Calculated properties

crystal & space group & method & remark & net magnetic moment μ [μB per atom] \\
\hline
LaCoBN & P4/nmm & GGA-PBE & - & 0.00 \\
GaLa2O6Sc & No. 148 & r²SCAN & - & 0.00 \\
chromium orthovanadate & No. 9 & r2SCAN+U & - & 0.50 \\
Na4SnO4 & P-43m & r²SCAN & - & 0.00 \\
Ag6Al11Ca2 & No. 166 & r²SCAN & - & 0.00 \\
zinc metavanadate & No. 141 & r2SCAN+U & - & 0.00 \\
AgCaSr & No. 63 & r²SCAN & - & 0.00 \\
Cl9Tl3W2 & No. 160 & r2SCAN+rVV10 & - & 0.00 \\
BIr5OsTi2 & No. 129 & GGA-PBE & - & 0.00 \\
F6MoRb2 & No. 87 & r2SCAN+U & the magnetic order is undecided & 0.22 \\
YTa2C3 & P-3m1 & r²SCAN & - & 0.00 \\
LaOSbSe2 & No. 11 & HSE & - & 0.00 \\